Computed values

- C4H7N3Se2 (P21/c, no. 14): rVV10 ΔEf 0.03 eV per atom
- CuNi (Pmma, no. 51), on the lattice of CuPt: r2SCAN total magnetic moment per atom 0.30 μB/atom